- CuCs2BrCl6 (1 0 0) surface (#139), 3.7 Å thick film: r2SCAN calculated electronic band gap 0.31 eV
- InSnSe3 (P-1), (001) surface, 14.4 Å film: HSE06 D(E) averaged from about 0.2 eV below to about 0.2 eV above E_F 0.222 states/eV per atom
- Zr2Hf3S9Se (#156), neutral missing S atom (v_S) (site 2 of 9), 45-atom host supercell: r²SCAN+D3(BJ) average outward movement of the atoms coordinating the defect site 0.340 Å, maximum atomic displacement in the host lattice 0.357 Å
- SnPt9Mn2 (#123), neutral missing Pt atom (v_Pt) (site 4 of 4), 24-atom simulation cell, with respect to the elemental phases: r²SCAN-L (remark: doubtful: it includes the strain energy of another functional's geometry) energy of formation 0.72 eV